According to r2SCAN with semicore states, an O atom (bonded to 1 Ga and 2 Zn at 1.89 to 1.96 Å) in a-InGaZnO4 (cooling rate 270 K/ps) (undefected host, quenched structure no. 6) (remark: such values missed their lab check; a learned potential made the glass) has a C_Q (e²qQ/h) of ¹⁷O of 5.39 MHz.
According to r2SCAN+rVV10, SiHCl3 adsorbed on SiOCH model surface of methylated a-SiO2 (2.8 Si-CH3/nm², 1.4 OH/nm²) (lateral cell area: 1.45 nm²) (remark: not checked against measurements; one patch of a glass that a learned potential made; the slab may have a lower form) has an E_ads of the molecule (negative = bound) of -0.50 eV.
According to HSE06 on r2SCAN geometries, the recoil ejection of HfF from the surface of amorphous HfO2 with 6.7 OH per nm², then modified (OH replaced by F: 0.8 per nm²) (entire HfF fragment knocked perpendicularly away from the surface, initially held by 6 Hf–O bonds with its Hf atom 1.67 Å lower than the highest atom, lateral cell area 1.19 nm², 0 K) (remark: not checked against measurements; a learned potential made the glass) has a single-point removal energy of neutral HfF with no geometry optimization of 20.42 eV.
At the harmonic transition-state theory on r2SCAN+rVV10//rev-vdW-DF2 level, *HCHO → *HCO + *H over Ru(10-11) (remark: the same calculation in rev-vdW-DF2 missed its lab check on barriers) shows a log10 of the forward rate constant in s⁻¹ at 200 °C of 12.7, a log10 of the forward rate constant in s⁻¹ at 300 °C of 12.8, a log10 of the forward rate constant in s⁻¹ at 400 °C of 12.9, a log10 of the reverse rate constant in s⁻¹ at 300 °C, per site at unit coverages of 7.1 and a log10 of the reaction probability per gas-surface collision at 300 °C of 0.0.